ordered ZnS₀.₅Se₀.₅ (space group #160), (112̄0) surface, 7.8 Å slab by TPSS → electron affinity χ 3.46 eV